Computed values

Formula  System  Method  Remark  ⁶⁷Zn quadrupole coupling C_Q (eQV_zz/h) [MHz]
low-density a-InGaZnO₄ model with ρ = 4.75 g·cm⁻³  Zn atom (bonded to 4 O; to 5 O without the defect; 2.07 Å from the defect) at an O vacancy (charge 0; the missing O was bonded to 1 In, 1 Ga and 2 Zn; nearest metals Zn at 2.1 Å, Ga at 2.2 Å, In at 2.3 Å, Zn at 2.4 Å and Zn at 3.0 Å)  HSE06 on r2SCAN geometries  such values missed their lab check; a learned potential made the glass  -20.0